We ran r2SCAN+U on tetragonal Zn2MnO4 (P4_322) and found that its ΔE to next VB (same spin) is 0.00 eV.

We ran r2SCAN+U on Fe11Ti5O24 (P1) and found that its ΔE to next VB (same spin) is 0.06 eV and its energy distance to the opposite-spin VBM is 1.10 eV.